Calculated properties

Q: What does transition-state theory on RPBE//r2SCAN+rVV10 give for the reaction PH3(g) → PH2* + H* (dissociative adsorption) at two bonded surface atoms (bare Si and bare Si) on otherwise hydrogen-terminated Si(110) surface (A = 1.25 nm² per surface cell) (remark: r2SCAN+rVV10 missed its lab check on barriers)?
A: The log₁₀ of the first-order rate constant for reaction from the adsorbed state, in s⁻¹, at 800 °C is 10.6 and the log₁₀ of the first-order rate constant for reaction from the adsorbed state, in s⁻¹, at 1000 °C is 11.0.